Computed values

Formula & Space group & System & Functional & Remark & Result \\
\hline
zircon-type ZrSiO$_{4}$ & - & complex of a La dopant on a Zr site and an O vacancy defect, global-minimum configuration found for each charge state & HSE06 & not checked against measurements & (-/2-) double acceptor level above the valence band 6.28 eV; pressure coefficient of the (-1/-2) transition level relative to the valence band maximum 18 meV/GPa; pressure derivative of the (-1/-2) level depth below the conduction-band minimum 10 meV/GPa \\
HfSiO4 & I41/amd & interstitial Ag & r2SCAN with HSE06 band edges & a lower state may be missing; less sure for a partly filled d or f shell; the carriers may be the host's own; the host's gap may be too narrow & (2+/+) double donor level above the valence band 1.44 eV; (2+/+) double donor level below the conduction band 5.80 eV; (+/-) transition level above the valence band 5.32 eV; (+/-) transition level below the conduction band 1.93 eV \\
4H-SiC & P63mc & Al on Si's site next to interstitial H, on the quasi-cubic site of Si, net spin 1 μB at charge -1 and 0 μB at charge -2 & HSE06 & one charge is never the lowest (negative U); the pair isn't bound at some charges & (-/2-) double acceptor level above the valence band 1.64 eV; (-/2-) double acceptor level below the conduction band 1.50 eV \\
bixbyite dysprosium oxide & - & Se dopant on an O site & DD-RSH-CAM & an unsure finite-size correction; the carriers may be the host's own; a charge may not be stable; the host's gap may be too wide; 4f levels left out & (6+/4+) transition level above the valence band 1.53 eV; (6+/4+) transition level below the conduction band 5.20 eV \\
vanadium on Mo's site in free-standing monolayer MoSi2N4 & - & - & r2SCAN+rVV10 & such values missed their lab check & (0/-) acceptor level above the valence band 0.52 eV; (0/-) acceptor level below the conduction band 1.38 eV; absolute (0/-1) transition level (vacuum level = 0) -4.95 eV \\
hexagonal La2O3 & P-3m1 & Ge on La's site next to N on O's site, in its lowest form at each charge & DD-r2SCAN & not checked against measurements & (2+/0) transition level above the valence band 2.42 eV; pressure coefficient of the (+2/0) transition level relative to the valence band maximum -3 meV/GPa; pressure derivative of the (+2/0) level depth below the conduction-band minimum 6 meV/GPa \\
Zn$_{4}$SeS$_{3}$ & #215 & C dopant on a Zn site, ordered alloy & HSE06 & the host's gap may be too narrow & (2+/+) double donor level above the valence band 0.98 eV; (2+/+) double donor level below the conduction band 2.06 eV; (+/-) transition level above the valence band 1.75 eV; (+/-) transition level below the conduction band 1.29 eV; (-/2-) double acceptor level above the valence band 2.56 eV; (-/2-) double acceptor level below the conduction band 0.47 eV \\
rutile germanium dioxide & - & Ru dopant on a Ge site, spin state with total moment 3 μB for defect charge +1 and 2 μB for defect charge 0 & DD-r2SCAN & - & (+/0) donor level above the valence band 1.46 eV; (+/0) donor level below the conduction band 3.54 eV \\
wurtzite BeO & P63mc & interstitial Ag & DD-RSH-CAM & a lower state may be missing; the carriers may be the host's own; less sure for a partly filled d or f shell; the host's gap may be too wide; this method missed its lab check & (2+/+) double donor level above the valence band 2.69 eV; (2+/+) double donor level below the conduction band 8.97 eV \\
additional Sc atom in carbon-doped oxide (SiCOH) with one methyl per Si atom & - & most stable site in each amorphous cell, cell-averaged & HSE06 on r2SCAN geometries & not checked against measurements; the glass is a bond-switching model & (2+/+) double donor level above the valence band 2.42 eV; (+/0) donor level above the valence band 5.35 eV \\
magnesium zinc oxide (MgZnO$_{2}$) & #26 & Re dopant on a Zn site, ordered alloy & HSE06 & spin-orbit coupling matters here, and is left out; less sure for a partly filled d or f shell; a charge may not be stable; the host's gap may be too narrow & (4+/3+) transition level above the valence band 0.07 eV; (4+/3+) transition level below the conduction band 3.80 eV; (2+/+) double donor level above the valence band 3.24 eV; (2+/+) double donor level below the conduction band 0.63 eV; (+/0) donor level above the valence band 3.34 eV; (+/0) donor level below the conduction band 0.52 eV \\
alpha-bismuth selenide & - & Cl dopant on a Se site, substitutional on Wyckoff letter c (multiplicity 6), bismuth coordination number 3, mean neighbour distance 2.85 Å & r2SCAN+rVV10 with HSE06 band edges + a hydrogenic model with r2SCAN's band mass & spin-orbit coupling matters here, and is left out; this method missed its lab check & (+/0) donor level above the valence band 0.81 eV; (+/0) donor level below the conduction band 0.00 eV \\
amorphous Zr$_{2}$Al$_{2}$O$_{7}$ with one added Co atom & - & most stable site in each amorphous cell, cell-averaged & r2SCAN+rVV10 on r2SCAN geometries & not checked against measurements; a learned potential made the glass & (3+/2+) triple donor level above the valence band 0.88 eV; (2+/+) double donor level above the valence band 2.45 eV \\
sapphire (alumina) & - & complex of a Zn dopant on an Al site and a H interstitial defect, spin state with total moment 2 μB for defect charge +2 and 1 μB for defect charge +1 & HISS & it has rearranged away from the named sites; this method missed its lab check & (2+/+) double donor level above the valence band 0.92 eV; (2+/+) double donor level below the conduction band 8.52 eV \\
GaP (gallium phosphide) & - & Cl dopant on a P site, spin state with total moment 0 μB for defect charge +2 and 1 μB for defect charge +1 & r²SCAN & one charge is never the lowest (negative U); this method missed its lab check & (2+/+) double donor level above the valence band 1.30 eV; (2+/+) double donor level below the conduction band 0.55 eV \\
Al$_{8}$SbAs$_{7}$ & #216 & Li interstitial defect, ordered alloy & HSE06 + a hydrogenic model with r2SCAN's band mass & a lower state may be missing; this method missed its lab check & (+/0) donor level above the valence band 1.63 eV; (+/0) donor level below the conduction band 0.03 eV \\
MgO & Fm-3m & Os on Mg's site, net spin 2 μB at charge +2 and 1 μB at charge +1 & HISS & this method missed its lab check & (2+/+) double donor level above the valence band 3.04 eV; (2+/+) double donor level below the conduction band 4.77 eV \\
monoclinic HfO2 & P21/c & vacancy of Hf next to a vacancy of O, on the O site with 3 Hf neighbours at a mean 2.08 Å, net spin 1 μB at charge +1 and 0 μB at charge 0 & DD-r2SCAN & - & (+/0) donor level above the valence band 1.83 eV; (+/0) donor level below the conduction band 4.75 eV \\
one additional Ag atom in an amorphous SiOₓ network with x = 1.5 & - & most stable site in each amorphous cell, cell-averaged & HSE06 on r2SCAN geometries & not checked against measurements; the glass is a bond-switching model; charge or spin leaves the guest in some cells & (+/0) donor level above the valence band 2.00 eV; (0/-) acceptor level above the valence band 2.68 eV \\
GaAs (gallium arsenide) & - & complex of an As antisite on the Ga site and a H interstitial defect, N↑ − N↓ equivalent to 0 μB at q = +1 and 1 μB at q = 0, higher-lying local minimum at q = +1 & DD-r2SCAN & one charge is never the lowest (negative U) & (+/0) donor level above the valence band 0.59 eV; (+/0) donor level below the conduction band 0.76 eV \\
Aurivillius-phase strontium bismuth tantalate & #36 & Au dopant on a Bi site & G0W0 from r2SCAN + r2SCAN relaxation energies & spin-orbit coupling matters here, and is left out; less sure for a partly filled d or f shell; the host's gap is unsure; not converged with the cell's size; not checked against measurements & (0/2-) transition level above the valence band 2.58 eV \\
wurtzite AlN & P63mc & Ta on Al's site, net spin 1 μB at charge +1 and 2 μB at charge 0 & HSE06 & - & (+/0) donor level above the valence band 4.03 eV; (+/0) donor level below the conduction band 1.56 eV \\
InGaZnO$_{4}$ (IGZO) & #10 & complex of a N dopant on an O site and a Si dopant on a Ga site, cations ordered, O site, first shell of 2 Ga + 2 Zn with mean distance 2.03 Å, m$_{tot}$ = 0 μB at q = +2 and 1 μB at q = +1, metastable (not lowest-energy) state at q = +2 & HSE06 & - & (2+/+) double donor level above the valence band 0.07 eV; (2+/+) double donor level below the conduction band 2.95 eV \\
monoclinic gallium oxide & - & Mo dopant on a Ga site, gallium site having 6 oxygen neighbours, mean distance 2.00 Å, excess of spin-up over spin-down worth 1 μB at charge +2 and 2 μB at charge +1 & HSE06 & - & (2+/+) double donor level above the valence band 2.07 eV; (2+/+) double donor level below the conduction band 2.14 eV \\
C & Fd-3m & Sn on C's site next to interstitial H, in its lowest form at each charge & HSE06 & the pair may not be bound & (+/0) donor level above the valence band 2.92 eV; pressure coefficient of the (+1/0) transition level relative to the valence band maximum 16 meV/GPa; pressure derivative of the (+1/0) level depth below the conduction-band minimum -10 meV/GPa \\
stibnite antimony trisulfide & - & Ta dopant on a Sb site, substitutional on Wyckoff letter c (multiplicity 4), sulfur coordination number 5, mean neighbour distance 2.70 Å & HSE06 & a lower state may be missing; spin-orbit coupling matters here, and is left out; less sure for a partly filled d or f shell & (2+/+) double donor level above the valence band 1.33 eV; (2+/+) double donor level below the conduction band 0.50 eV; (+/-) transition level above the valence band 1.49 eV; (+/-) transition level below the conduction band 0.34 eV \\
BiSbTe$_{3}$ & #10 & B dopant on a Te site, ordered alloy, Wyckoff 2n, coordinated by 1 Sb and 2 Bi at an average distance of 3.04 Å & DD-RSH-CAM & an unsure finite-size correction; spin-orbit coupling matters here, and is left out; a charge may not be stable; this method missed its lab check & (-/3-) transition level above the valence band 0.40 eV; (-/3-) transition level below the conduction band 0.08 eV \\
rhombohedral bismuth telluride & #166 & Br dopant on a Te site, Wyckoff 3a site, 6-fold coordinated by Bi, mean neighbour distance 3.27 Å & DD-RSH-CAM + a hydrogenic model with r2SCAN's band mass & spin-orbit coupling matters here, and is left out; this method missed its lab check & (+/0) donor level above the valence band 0.70 eV; (+/0) donor level below the conduction band 0.00 eV \\
2H-MoSe2 & P63/mmc & Ag on Mo's site & HSE06 & not converged with the cell's size; less sure for a partly filled d or f shell & (+/0) donor level above the valence band 0.16 eV; (+/0) donor level below the conduction band 1.26 eV \\
YAG (YAG) & - & Cd dopant on an Y site & HSE06 & the host's gap may be too narrow; not checked against measurements & (0/-) acceptor level above the valence band 0.89 eV; (0/-) acceptor level below the conduction band 5.39 eV \\
alpha-quartz silica & #154 & complex of a C dopant on an O site and a F dopant on an O site, spin state with total moment 0 μB for defect charge +3 and 1 μB for defect charge +2 & HSE06 & one charge is never the lowest (negative U); the pair isn't bound at some charges; an unsure charge correction & (3+/2+) triple donor level above the valence band 1.22 eV; (3+/2+) triple donor level below the conduction band 6.60 eV \\
isolated Co atom dissolved in sp²-bonded a-BN & - & most stable site in each amorphous cell, cell-averaged & DD-PBE0 on r2SCAN geometries & not checked against measurements; the glass is a bond-switching model; the guest binds to a flaw of the glass in some cells; charge or spin leaves the guest in some cells & (+/-) transition level above the valence band 2.05 eV \\